First-principles data

With HSE06-D3(BJ)//r2SCAN+rVV10, we obtain for the reaction InCl3(g) → InCl2* + Cl* (dissociative adsorption) at two bonded surface atoms (bare Ge and bare Ge) on otherwise H-passivated Ge(110) surface (1.36 nm² cell) (remark: not checked against measurements) a reactant adsorption energy (negative if bound) of -1.37 eV and a reaction energy relative to the separated reactants of -2.57 eV. With ωB97M-V/SMD//B3LYP-D4, we obtain for water attack on cluster-modeled SiO₂ (Si(OH)₂F-OSi(OH)₃) with Si-O bond rupture in aqueous solution (4 further explicit waters, in pure water, associative path) (remark: this method missed its lab check) a reactant complex (RC) electronic energy relative to infinitely separated reactants of -73.0 kJ/mol, a ΔE‡_el (separated reactants → TS1, Si-O bond formation) of -50.2 kJ/mol, an electronic energy of the first intermediate (adduct) relative to the separated reactants of -54.1 kJ/mol, an electronic energy of TS2 (H transfer) relative to the separated reactants of -28.1 kJ/mol, an electronic energy of the addition intermediate Int2 relative to the separated-reactant asymptote of -34.7 kJ/mol and a relative electronic energy of TS3 (H transfer, separated reactants set to zero) of -26.5 kJ/mol.